At the optB88-vdW level, an oxygen-on-fluorine substitution (O_F) (3-fold site) in orthorhombic perovskite MnKF3 (space group Pnma, no. 62) (8.33% O) (remark: not the ground state) shows a net spin moment of the cell of 19 μB and a largest spin moment on one atom of 4.546 μB.

At the PBEsol level, a hafnium-on-tantalum substitution (Hf_Ta) in Fe4TaSc (space group F-43m, no. 216) (1 in 4) (remark: doubtful) shows a net spin moment of the cell of 23.09 μB.

At the HSE06 level, an iron-on-hafnium substitution (Fe_Hf) in CdI2-type HfTe2 (1 in 9) shows a net spin moment of the cell of 5.13 μB and a largest spin moment on one atom of 3.728 μB.

At the r2SCAN+D3(BJ)-ATM level, neutral silver on the selenium site (Ag_Se) in AlAgSe2 (space group P-4m2, no. 115) (32-atom cell) shows a net spin moment of the cell of 1 μB and a largest spin moment on one atom of 0.116 μB.

At the r2SCAN level, a phosphorus-on-tellurium substitution (P_Te) in AgSrTeF (space group P4/nmm, no. 129) (1 in 8) (remark: doubtful) shows a net spin moment of the cell of 0.333 μB and a largest spin moment on one atom of 0.098 μB.

According to PBEsol, neutral interstitial copper (Cu_i) in Na6OTe2 (space group P-3m1, no. 164) (27-atom cell) has a net spin moment of the cell of 0.926 μB and a largest spin moment on one atom of 0.015 μB.

At the LDA level, a niobium-on-germanium substitution (Nb_Ge) in Sr2GeO4 (space group P2_1/c, no. 14) (1 in 4) shows a net spin moment of the cell of 0.917 μB and a largest spin moment on one atom of 0.485 μB.

At the OFR2 level, a fluorine-on-oxygen substitution (F_O) (4-fold site) in LiO2 (space group P2_1/c, no. 14) (1 in 32) (remark: doubtful) shows a net spin moment of the cell of 3.034 μB.

At the r2SCAN level, a copper-on-manganese substitution (Cu_Mn) in GaCr3Mn2S8 (space group R-3m, no. 166) (1 in 4) (remark: doubtful: the moment doesn't fit the electron count, so bands are partly filled on this k-mesh) shows a net spin moment of the cell of 3.168 μB and a largest spin moment on one atom of 4.205 μB.

According to GAM, neutral niobium on the lanthanum site (Nb_La) in NbLaBa2O6 (space group P2_1/c, no. 14) (40-atom cell) (remark: doubtful: the moment doesn't fit the electron count, so bands are partly filled on this k-mesh) has a net spin moment of the cell of 0.889 μB and a largest spin moment on one atom of 0.565 μB.

At the OFR2 level, Er substituting for Ir in IrN2 (space group P21/c) (1 in 12) shows a net spin moment of the cell of 3 μB and a largest spin moment on one atom of 2.733 μB.

At the DSH level, an indium-on-tin substitution (In_Sn) in orthorhombic perovskite SnSrO3 (space group Pnma, no. 62) (25% In) (remark: doubtful) shows a net spin moment of the cell of 0.250 μB and a largest spin moment on one atom of 0.069 μB.

According to rVV10, a neutral selenium vacancy defect (Vac_Se) (site 8 of 8) in Sn2TiZrSe8 (space group P3m1, no. 156) (48-atom cell) (remark: doubtful: the moment doesn't fit the electron count, so bands are partly filled on this k-mesh) has a net spin moment of the cell of 1.111 μB and a largest spin moment on one atom of 0.169 μB.

At the LDA level, a vanadium-on-aluminum substitution in AlWO4 (space group C2/m, no. 12) (1 in 8) shows a net spin moment of the cell of 2 μB and a largest spin moment on one atom of 1.615 μB.

According to HSE06, an iron-on-manganese substitution (Fe_Mn) in Co3MnSe4 (space group P-43m, no. 215) (1 in 4) (remark: doubtful) has a net spin moment of the cell of 21 μB.

At the SOGGA level, As substituting for S in NaLiH2S2 (space group C2) (1 in 8) shows a net spin moment of the cell of 1 μB.

At the LDA+U level, a chlorine-on-selenium substitution (Cl_Se) in NpOSe (space group P4/nmm, no. 129) (1 in 8) shows a net spin moment of the cell of 25.19 μB and a largest spin moment on one atom of 3.062 μB.

At the r2SCAN level, a titanium-on-yttrium substitution (Ti_Y) in Cu2ScYTe4 (space group P2/m, no. 10) (1 in 4) shows a net spin moment of the cell of 1 μB and a largest spin moment on one atom of 1.042 μB.

At the PBEsol level, a neutral gallium vacancy defect (Vac_Ga) (site 1 of 2) in Ga4GeSiO10 (space group P-1, no. 2) (32-atom cell) shows a net spin moment of the cell of 3 μB and a largest spin moment on one atom of 0.649 μB.

At the r2SCAN+D3(BJ) level, H substituting for O in zircon-type LuVO4 (space group I41/amd) (1 in 24) shows a net spin moment of the cell of 1 μB and a largest spin moment on one atom of 0.687 μB.

At the r2SCAN level, a palladium-on-copper substitution (Pd_Cu) in Cu2B2S3Se (space group C2, no. 5) (1 in 8) shows a net spin moment of the cell of 1 μB and a largest spin moment on one atom of 0.417 μB.

According to LDA, a neutral gallium vacancy defect (Vac_Ga) (site 4 of 4) in Ga2In2P3As (space group P1, no. 1) (32-atom cell) (remark: doubtful) has a net spin moment of the cell of 0.967 μB.

According to r2SCAN, a cobalt-on-zinc substitution (Co_Zn) in chalcopyrite-type SnZnP2 (12.5% Co) has a net spin moment of the cell of 2.993 μB and a largest spin moment on one atom of 2.153 μB.

At the PBEsol level, a nitrogen-on-oxygen substitution (N_O) (5-fold site) in TiCa6O8 (space group Fm-3m, no. 225) (6.25% N) shows a net spin moment of the cell of 0.999 μB.